DFT results

second activated complex formed as NH3 breaks the Si–N bond of Si(NH2)3–NH2 (a cluster mimicking silicon nitride) in aqueous medium, 3 further explicit waters, etchant at 1 mol/L, associative path; at this point: H transfer
functional: B3LYP-D4/C-PCM
Si–N distance to the leaving group: 1.880 angstrom
abs(ν_imag): 972 cm^-1

the intermediate in the aqueous cleavage of the Si-N bond of Si(NH2)3-NH2 (a cluster model of silicon nitride) by H3PO4, 2 further explicit waters, etchant at 1 mol/L, associative path; at this point: adduct
functional: B3LYP-D4/C-PCM
Si–N distance to the leaving group: 1.972 angstrom
Si–O bond distance (new bond): 1.684 angstrom
angle of the new bond relative to the bond to the leaving group: 87 deg

the fifth transition state in the aqueous cleavage of the Si-N bond of Si(NH2)2(OH)-NHSiH3 (a cluster model of silicon nitride) by H3PO4, 6 further explicit waters, etchant at 1 mol/L, associative path; at this point: 2 H transfers
functional: B3LYP-D4/C-PCM
Si–N distance to the leaving group: 1.857 angstrom
abs(ν_imag): 783 cm^-1

third transition state in the aqueous cleavage of the Si-N bond of Si(OSiH3)2(NH2)-NHSiH3 (a cluster model of silicon oxynitride) by H3PO4 with H3O⁺, 3 further explicit waters, etchant at 1 mol/L, its parts already together, associative path; at this point: Si-N breaks
functional: B3LYP-D4/C-PCM
Si–N distance to the leaving group: 2.660 angstrom
abs(ν_imag): 94 cm^-1

TS2 of the aqueous SiF3-NHCH3 + H2O reaction (Si–N cleavage, cluster model of SiCN), 3 further explicit waters, in pure water, associative path; at this point: H transfer
functional: B3LYP-D4/C-PCM
remark: a structure keeps a stray imaginary mode
Si–N distance to the leaving group: 1.736 angstrom
abs(ν_imag): 346 cm^-1

fifth transition state in the aqueous cleavage of the Si-N bond of SiF3-NHCH3 (a cluster model of SiCN) by water (helped by H3PO4), 3 further explicit waters, etchant at 1 mol/L, associative path; at this point: Si-N breaks
functional: B3LYP-D4/C-PCM
Si–N distance to the leaving group: 2.825 angstrom
abs(ν_imag): 131 cm^-1

second transition state in the aqueous cleavage of the Si-N bond of Si(NH2)F2-NHSiH3 (a cluster model of silicon nitride) by HO2⁻ (keeping its O-O bond), 3 further explicit waters, etchant at 1 mol/L, associative path; at this point: H transfer
functional: B3LYP-D4/C-PCM
Si–N distance to the leaving group: 1.738 angstrom
abs(ν_imag): 803 cm^-1

product complex of the gas-phase ligand exchange Sb(N(CH3)2)3 + Si2H6 → SbH(N(CH3)2)2 + CH3N(CH3)SiH2SiH3, spin-zero state
functional: ωB97X-D3(BJ)
Si-N bond distance (bond that forms during the reaction): 1.75 angstrom
Mayer bond order for the silicon–nitrogen bond established in the course of the reaction: 0.98

the first intermediate in the aqueous cleavage of the Si-N bond of Si(OSiH3)(NH2)2-NHSiH3 (a cluster model of silicon oxynitride) by HF with H3PO4, 3 further explicit waters, etchant at 1 mol/L, its parts already together, associative path; at this point: adduct
functional: B3LYP-D4/C-PCM
Si–N distance to the leaving group: 1.754 angstrom
Si–F bond distance (new bond): 1.719 angstrom
angle of the new bond relative to the bond to the leaving group: 90 deg

the first transition state in the aqueous cleavage of the Si-N bond of SiF3-N(CH3)SiH3 (a cluster model of SiCN) by water, 3 further explicit waters, in pure water, associative path; at this point: Si-O forms
functional: B3LYP-D4/C-PCM
Si–N distance to the leaving group: 1.689 angstrom
abs(ν_imag): 150 cm^-1
Si-O distance (forming bond): 2.311 angstrom
angle of the bond being formed to the leaving-group bond: 88 deg